Computed values

HoAu2 (space group I4/mmm); PBE; formation energy from the elements -0.89 eV atom⁻¹
Mg4Ir4BP (space group C2), NM calculation; r2SCAN; formation energy from the elements -0.57 eV atom⁻¹
RbRhSn3 (space group P6_3/mmc); r2SCAN+rVV10; formation energy from the elements -0.25 eV atom⁻¹
Cs2Cr2Br5Cl (space group Cmmm); r2SCAN+U+rVV10; formation energy from the elements -1.49 eV atom⁻¹